Calculated properties

near-interface O dangling bond bonded to two Al for a-Al₂O₃ on 1L-MoS₂, 1.6 Å into the amorphous Al2O3 from interface 1, total charge 0, reaction: O-H + H′2 → O-H′ + HH′; RPBE (remark: one path at one site in one model; an end point may not be fully relaxed; the path dips below its start; not checked against measurements); energy of the reaction's starting structure, taking the isolated uncharged passivated site plus H₂ in vacuum as zero: 0.23 eV
dangling bond on an O atom bonded to three Hf, near the interface between amorphous HfO₂ and 1L WS₂, 1.8 Å into the amorphous HfO2 from interface 1, total charge 0, reaction: O-H + H′2 → O-H′ + HH′; r²SCAN+rVV10 (remark: one path at one site in one model; an end point may not be fully relaxed; not checked against measurements); energy of the reaction's starting structure, taking the isolated uncharged passivated site plus H₂ in vacuum as zero: -0.04 eV
a Si dangling bond (backed by three Si) near the interface of HfSiO4 on Si(001), 0.5 Å into the Si from interface 2, the lower (001) face of Si against HfSiO4, total charge 0, reaction: Si-H + H′2 → Si-H′ + HH′; HISS (remark: one path at one site in one model; the same calculation in HSE06 missed its lab check); energy of the reaction's starting structure, taking the isolated uncharged passivated site plus H₂ in vacuum as zero: 0.20 eV; ΔE_TS relative to a lone neutral passivated DB and H₂ gas: 2.83 eV; final-state energy minus the summed energies of the separate neutral passivated site and gas-phase H₂ molecule: 0.16 eV